Simulation summary

TM predicts that Ti₂WNi(110) surface (P4/mmm) (d_slab = 4.4 Å) has a work function of 4.40 eV.

PBEsol predicts that the (111) surface of CrIr3 (Pm-3m) (6.5 Å film) (remark: doubtful) has a work function of 5.37 eV.

MVS gives Zr₄CoPt(101) surface (P4/mcc) (d_slab = 8.3 Å) a work function of 3.55 eV.

vdW-DF-cx gives Au₂SnSb(11-20) surface (R3m) (d_slab = 4.1 Å) a work function of 4.56 eV.

PBEsol gives the (100) surface of YRh2B2C (I4/mmm) (5.6 Å film) a work function of 4.31 eV.

r2SCAN+rVV10 predicts that the (100) surface of Ca6ZnAl (I4/mmm) (5.3 Å film) has a work function of 2.98 eV.

TM gives the (100) surface of Cr2Rh3Pt4 (C2/m) (8.1 Å film) (remark: not the ground state; doubtful) a work function of 4.49 eV.

PBEsol predicts that a (100) film of CaMg2Cu4 (about 8 Å thick (on the ordered crystal's own axes)) has a work function of 3.92 eV.

PBEsol predicts that the (001) surface of Fe (Fm-3m) (3.4 Å film) has a work function of 4.86 eV. As measured, Fe (Im-3m) has a work function of 4.4 eV ((001) face, approximate value).

HSE06 gives the (010) surface of Sc4AsTe4 (C2/m) (8.0 Å film) a work function of 3.88 eV.

BLYP gives the (110) surface of Fe4RhPd4 (I4/mmm) (11.2 Å film) a work function of 3.88 eV.

r2SCAN+SOC predicts that CsCl-type ScAu(110) surface (d_slab = 4.7 Å) has a work function of 3.72 eV.

r²SCAN gives a sheet of La2SeSTe4 (Amm2) (2 layers) (remark: doubtful: the differences between the cells may be largely numerical noise or rounding) a work function of 4.96 eV.

r2SCAN+SOC gives BaSrAg₂Zn₂(11-20) surface (P-3m1) (d_slab = 9.2 Å) a work function of 2.96 eV.

HSE06 predicts that La₄RuIr(100) surface (Cmmm) (d_slab = 14.1 Å) has a work function of 2.62 eV.

HISS+SOC gives BaAg₂Al(11-20) surface (R-3m) (d_slab = 11.4 Å) a work function of 3.15 eV.

MGGAC gives a (010)-oriented slab of Ga₂PSb (~7 Å thick ({11-20} of the parent hexagonal lattice), outermost Ga replaced by In) a work function of 4.37 eV.

HSE06 predicts that Hf₂TiN₂(001) surface (C2/m) (d_slab = 5.6 Å) has a work function of 2.91 eV.

HSE12s predicts that the (100) surface of V5Mo7 (C2/m) (12.9 Å film) has a work function of 4.64 eV.

HSE06 predicts that Fe₂NiGa(110) surface (F-43m) (d_slab = 4.0 Å) (remark: doubtful) has a work function of 4.29 eV.

LDA predicts that Au₂SbTe(11-20) surface (R-3m) (d_slab = 8.1 Å) has a work function of 4.84 eV.

HSE06 gives V₄C₂PS(11-20) surface (P-6m2) (d_slab = 4.6 Å) a work function of 4.40 eV.

BEEF-vdW gives a (001)-oriented slab of LaZn₂In (roughly 8 angstroms thick, using the ordered phase's crystallographic axes) a work function of 3.81 eV.

r2SCAN+rVV10 gives VMo₂CrN₄(11-20) surface (P-6m2) (d_slab = 5.5 Å) a work function of 4.21 eV.

PBEsol predicts that Pd₈Au₃(001) surface (C2/m) (d_slab = 9.7 Å) has a work function of 4.98 eV.

r²SCAN gives PtSnTe(100) surface (Pca2₁) (d_slab = 9.7 Å) a work function of 4.62 eV.

PBEsol gives a (100) film of ScPd5Ag2 (about 8 Å thick ({110} on the underlying tetragonal axes), with Cu for the outermost Ag) a work function of 4.66 eV.

PBEsol gives AlB2-type chromium diboride(10-11) surface (d_slab = 3.9 Å) a work function of 5.24 eV. When CrB2 (P6/mmm) is measured, the work function is 3.36 eV (thermionic constant term, thermionic emission).

r2SCAN+D3(BJ) gives 4H-silver(10-11) surface (d_slab = 11.4 Å) a work function of 4.33 eV. In the lab, Ag (Fm-3m) shows a work function of 4.52 eV.

PBEsol gives a (001)-oriented slab of La₂Rh₂Zn (approximately 12 Å thick, indexed in the ordered unit cell, with Co on the outermost Rh sites) a work function of 3.40 eV.

PBEsol predicts that Ta₈Zn(100) surface (I4/mmm) (d_slab = 9.6 Å) has a work function of 4.03 eV.

LDA predicts that Zr₂PtGe(010) surface (P2₁/m) (d_slab = 7.8 Å) has a work function of 3.79 eV.